Calculated properties

When La16Pd15SnSb32 (I-42m) (element: Sn) is calculated with r2SCAN+rVV10, calibrated, the isomer shift δ(¹¹⁹Sn) is 1.73 mm/s.
We ran r2SCAN+rVV10, calibrated on Sn5Se7 (No. 12) (element: Sn) and found that its isomer shift δ(¹¹⁹Sn) is 2.73 mm/s.